DFT results

compound, space group, case, method, remark, result
delafossite silver aluminum oxide, "R-3m, rhombohedral", "bands: hse06, direction: fastest, kelvin: 300, field: 300, length: 50, deformation: 0.5", "ensemble Monte Carlo (on r2SCAN's valleys corrected by HSE06, with an input set by hand)", with an input chosen by hand, electron v_d (300 kV/cm) 2.31 10⁷ cm/s; ensemble-averaged electron energy at a field strength of 300 kV/cm 0.220 eV; average electron transit velocity for the first 50 nm traveled in a 300 kV/cm field 2.23 10⁷ cm/s; electron drift mobility in the field direction from Monte Carlo simulation 310 cm² V⁻¹ s⁻¹
thortveitite (Sc2Si2O7), C2/m, -, ensemble Monte Carlo (on r2SCAN's valleys corrected by HSE06), -, electron v_d (300 kV/cm) 0.40 10⁷ cm/s
cubic perovskite strontium germanate, -, "bands: hse06, direction: fastest, kelvin: 300, field: 300, length: 50, alpha: 0.26", "ensemble Monte Carlo (on r2SCAN's valleys corrected by HSE06, with an input set by hand)", "with an input chosen by hand, with imaginary phonons left out", electron v_d (300 kV/cm) 2.99 10⁷ cm/s; ensemble-averaged electron energy at a field strength of 300 kV/cm 0.603 eV; average electron transit velocity for the first 50 nm traveled in a 300 kV/cm field 2.74 10⁷ cm/s; electron drift mobility in the field direction from Monte Carlo simulation 450 cm² V⁻¹ s⁻¹